HSE12 gives a neutral Mo vacancy in MoSn₂ (space group I4/mcm, #140) (24-atom supercell) a density of states within about 0.4 eV of the Fermi level of 0.396 states/eV per atom. MEAM (force field) gives VCo₈(110) surface (space group I4/mmm, #139) (film thickness 5.2 Å) a surface energy of 2.26 J/m2. DFT-r2SCAN predicts that ZrNbO₄(001) surface (space group C2/m, #12) (film thickness 6.4 Å) (remark: doubtful: a missing or small moment may come from starting with too little spin, or none) has a work function of 2.05 eV. vdW-DF-C09 gives F substituting for O in IrO2 (space group Pa-3) (1 in 16) (remark: doubtful: it includes the strain energy of another functional's geometry) a substitution energy of 0.43 eV. PET-OMAD-S (machine-learned potential) gives Pt₅Cu₂Ga (space group Pbam, #55) a shear modulus (Hill average) of 64.25 GPa, a Young's modulus (Hill average) of 175.4 GPa, a Poisson's ratio (Hill average) of 0.365, a longitudinal speed of sound in a polycrystal of 4.170 km/s, a transverse speed of sound in a polycrystal of 1.921 km/s and an elastic Debye temperature of 267.5 K. DFT-PBEsol gives a sheet of SiAs₂ (silicon diarsenide) an electron affinity of 3.90 eV. rVV10 predicts that a sheet of WSSe (space group Pmma, #51) (number of layers: 4) has an ionization potential of 5.10 eV. DFT-HSE06 gives a neutral Sr vacancy in SrTiPt2Al (space group I-4m2) (25-atom cell) a density of states within about 0.4 eV of the Fermi level of 0.684 states/eV per atom. DFT-r2SCAN predicts that Sc₅Al₃ (space group I4/mmm, #139) has a density of states within about 0.2 eV of the Fermi level of 0.859 states/eV per atom. DFT-r2SCAN predicts that Au3Ge2 (space group P-1) has a density of states within about 0.2 eV of the Fermi level of 0.310 states/eV per atom. DFT-HSE06 predicts that a neutral Ga interstitial in Co2Ga3 (space group P-3m1) (30-atom cell) has a density of states within about 0.4 eV of the Fermi level of 0.370 states/eV per atom. WC predicts that Y3PtZn2 (space group P-3m1) has a density of states within about 0.4 eV of the Fermi level of 0.629 states/eV per atom. DFT-HSE06 predicts that LaCo₄B₄ (space group P4₂/n, #86) (remark: doubtful: it includes the strain energy of another functional's geometry) has a formation energy of -0.15 eV/atom. r2SCAN0 gives NbVI₆ (space group P3̄1m, #162) (remark: doubtful) a theoretical widest gap near the Fermi level of 2.000 eV and a theoretical gap between filled and empty levels of 2.000 eV. DFT-r2SCAN predicts that a neutral N vacancy (site 3 of 4) in ordered Zr₀.₈₇₅Ti₀.₁₂₅N (space group P4/mmm, #123) (32-atom supercell, elemental reference states) has a formation energy of 3.34 eV. SevenNet-l3i5 (machine-learned potential) predicts that a neutral Hf vacancy in HfFe₄Pt (space group F4̄3m, #216) (24-atom supercell, elemental reference states) has a formation energy of 2.99 eV.